First-principles data

formula & symmetry & system & theory & remark & result & observed \\
\hline
MgZn & Pmma, #51 & - & DFT-PBEsol & - & density of states within about 0.4 eV of the Fermi level 0.279 states/eV per atom; shear modulus (Hill average) 19.19 GPa; Young's modulus (Hill average) 51.74 GPa; highest zone-centre vibration of the computed cell 279.3 cm⁻¹; Poisson's ratio (Hill average) 0.348; longitudinal speed of sound in a polycrystal 4.356 km/s & - \\
HfSc3N4 & Pm-3m & - & SCAN & doubtful & density of states within about 0.4 eV of the Fermi level 0.136 states/eV per atom & - \\
rock-salt TiN & Fm-3m & - & DFT-PBEsol & - & density of states within about 0.4 eV of the Fermi level 0.398 states/eV per atom; shear modulus (Hill average) 187.8 GPa; Young's modulus (Hill average) 466.1 GPa; elastic constant C11 606.5 GPa; elastic constant C12 146.6 GPa; elastic constant C44 163.9 GPa & shear modulus 176.2 GPa, Young's modulus 450 GPa (298 K), C11 625 GPa (cubic), C12 165 GPa (cubic), C44 163 GPa (cubic) \\
Mg3PbS4 & Pm-3m & - & DFT (LDA) & - & density of states within about 0.4 eV of the Fermi level 0.041 states/eV per atom & - \\
ScAu & Pm-3m & - & AM05 & - & density of states within about 0.4 eV of the Fermi level 0.842 states/eV per atom & - \\
CuRh3 & Pm-3m, #221 & - & WC & doubtful & density of states within about 0.4 eV of the Fermi level 1.475 states/eV per atom & - \\
In2AsN & P-4m2, #115 & - & PBE+D3(BJ) & doubtful & density of states within about 0.4 eV of the Fermi level 0.150 states/eV per atom & - \\
Hf4C3N & Pm-3m & - & DFT-PBEsol & doubtful & density of states within about 0.4 eV of the Fermi level 0.180 states/eV per atom & - \\
Cu3Rh & Pm-3m, #221 & - & DFT-PBEsol & - & density of states within about 0.4 eV of the Fermi level 0.764 states/eV per atom; highest zone-centre vibration of the computed cell 260.6 cm⁻¹; energy of mixing from Rh and Cu in the Fm-3m structure 56.78 meV/atom & - \\
Sc3PbSe4 & Pm-3m & - & LAK & - & density of states within about 0.4 eV of the Fermi level 0.572 states/eV per atom & - \\
RuC2 & Pmmn, #59 & at the lattice parameters of RuB2 & DFT (r2SCAN) & - & density of states within about 0.4 eV of the Fermi level 0.370 states/eV per atom; Drude plasma energy (mean over directions) 6.855 eV; resistivity times mean free path, ρλ (mean over directions) 7.971 10⁻¹⁶ Ω m² & - \\
Ti3NbH8 & Pm-3m, #221 & - & DFT-PBEsol & - & density of states within about 0.4 eV of the Fermi level 0.443 states/eV per atom; shear modulus (Hill average) 9.29 GPa; Young's modulus (Hill average) 27.33 GPa; highest zone-centre vibration of the computed cell 1403 cm⁻¹; energy of mixing from TiH2 and NbH2 in the Fm-3m structure 0.655 meV/atom; Poisson's ratio (Hill average) 0.472 & - \\